Q: What does PBEsol ΔSCF on r²SCAN+rVV10 geometries give for an O atom (bonded to Mo) of intact adsorbed MoOCl4 on bare anatase TiO2(101) (coverage 0.86 per nm²) (remark: not checked against measurements; partly dissociated, with a bond stretched by over 18%; at best metastable, as a reacted form is lower)?
A: The O 1s XPS chemical shift referenced to the O atom bonded to Mo in the free MoOCl4 molecule is -1.99 eV.

Q: What does HSE06 ΔSCF on r²SCAN+rVV10 geometries give for a surface Hf atom (bonded to 4 F and 4 O; 2.2 Å below the adsorbate-free surface's top heavy atom) beside intact adsorbed dicobalt hexacarbonyl tert-butylacetylene on fluorinated monoclinic HfO2(-111) surface (18.3 F/nm²) (coverage 0.76 × 10¹⁴ cm⁻²) (remark: its lab check passed, but had no case like this; the surface is metastable, as it has a lower form; a bond of the surface opens; less sure, as electrons probably drifted into a level that the hole pulls down; less sure for a transition metal in a compound)?
A: The XPS chemical shift of Hf 4f7/2 from the substrate component is 0.98 eV.

Task: estimate the PBEsol result for the band of the Si-O stretch of OH bonded to Si (mixed with the Si-O stretch of O bonded to Hf and Si; one mode per cell) at the reacting site before the step O-H* + (O)2HfCl2* → (O)3HfCl* + HCl (earlier: HfCl4 binds at O-H and loses Cl as HCl, then the grafted group loses Cl as HCl to another O-H) on OH-terminated amorphous SiO2 (4.1 OH nm⁻²) (1.5 nm² supercell) (remark: such values missed their lab check in r2SCAN+rVV10; one small patch, and a learned potential made the glass).
Answer: band position (harmonic approximation) 989 cm^-1

Q: What does r²SCAN ΔSCF on r²SCAN+rVV10 geometries give for a Hf atom (bonded to 3 N and 5 C) of intact adsorbed HfCp(NMe2)3 on clean (110) surface of GaAs (coverage 0.74 × 10¹⁴ cm⁻²) (remark: its lab check passed, but had no case like this; its calibration, in a metal, may not carry over; less sure for a transition metal in a compound)?
A: The Hf 4f7/2 binding energy (referenced to the vacuum level of the adsorbate-free surface, calibrated to one measured line) is 21.07 eV.

Q: What does HISS give for Si on Hf's site near the interface of monoclinic HfO2(001) on amorphous SiO2 (interface 2, 0.4 Å deep in monoclinic HfO2, 7 bonds to O) (remark: one site in one model; includes a wider rearrangement of the stack; not converged with the cell's size; the same calculation in HSE06 missed its lab check)?
A: The effective correlation energy U for defect charge q = -1 is -0.25 eV.

Q: What does DD-PBE0 on r²SCAN geometries give for an extra Ir atom in amorphous La2Hf2O7 (mean over cells' lowest sites) (remark: not checked against measurements; a learned potential made the glass)?
A: The E(3+/2+) - E_VBM is 2.17 eV, the E(2+/+) - E_VBM is 2.61 eV and the E(+/-) - E_VBM is 3.49 eV.

Task: estimate the rev-vdW-DF2 result for the band of the twist of NH2 bonded to Hf and Si (mixed with the wag of NH2 bonded to Hf and Si; one mode per cell) at the reacting site after the step N-H* + HfI4 → N-HfI3* + HI on β-Si3N4(0001) (NH2: 6.0 nm⁻², NH: 6.0 nm⁻²) (1.5 nm² supercell) (remark: such values missed their lab check in r2SCAN+rVV10; the product may have lower forms).
Answer: band position (harmonic approximation) 950 cm^-1

Q: What does r2SCAN give for the Ru_Mo–F_Mo pair (with F off-center) in Mo (#229) (3.75 Å pair in a 108-site cell, parent sites 4.46 Å apart, 2 host atoms common to both first shells, F–Mo coordination number 5)?
A: The minimum F-Mo distance is 2.17 Å and the displacement of F from the ideal lattice site is 1.08 Å.

Q: What does RPBE on rescaled r²SCAN geometries give for a free-standing 1.22 nm thick (100) film of PtAl (P213) (10 atomic layers, both faces Al/Pt-terminated and cut 0.92 Å above the next Al/Pt layer, with 4.2 Cl atoms/nm² adsorbed in an ordered layer on the top face, 300 K, current along the more conductive in-plane <100> axis) (remark: not checked against measurements)?
A: The ballistic conductance per unit width at E − EF = -0.2 eV is 5.80 G₀/nm, the ballistic conductance per unit width at E − EF = -0.1 eV is 3.94 G₀/nm, the ballistic conductance per unit width at E − EF = +0.1 eV is 4.84 G₀/nm and the ballistic conductance per unit width at E − EF = +0.2 eV is 5.09 G₀/nm.

Q: What does PBEsol ΔSCF on r²SCAN geometries give for Cl incorporated on the O sublattice neighboring Cl incorporated on the O sublattice in Cu2O (#224) (charge 0, atom: Cu with 1 O at 2.03 Å, 1 Cl at 2.22 Å and 4 Cu at 2.41 to 2.49 Å, part of the defect) (remark: such values missed their lab check, which had only other elements)?
A: The Cu 2p BE shift vs. pristine crystal is 0.10 eV.

Task: estimate the rev-vdW-DF2 result for the band of the Si-H stretch of SiH bonded to three Si (4 modes per cell) at the reacting site after the step GeCl4(g) → GeCl3* + Cl* (at two bonded surface atoms (bare Si and bare Si)) on otherwise H-terminated Si(110) (1.3 nm² supercell) (remark: the product may have lower forms).
Answer: mean internuclear distance r of the bonds taking part in the stretch 1.500 Å

Q: What does r²SCAN+rVV10 give for polar Pca2₁ ZrO2 with cation-site Y and anion-site Cl fractions of 3.12% and 1.56% respectively (0 GPa, one Zr31YO63Cl quasirandom supercell, spatially uniform +P to −P switching, cross-plane oxygen motion through Pbcm) (remark: this method missed its lab check; real films switch at far lower fields)?
A: The intrinsic coercive field from the maximum slope of the switching path, forward is 13.3 MV/cm and the intrinsic coercive field from the maximum slope of the switching path, backward is 12.8 MV/cm.